OsRe₂B₂ (P4/mbm) by r2SCAN+rVV10 → density of states within about 0.2 eV of the Fermi level 0.522 states/eV per atom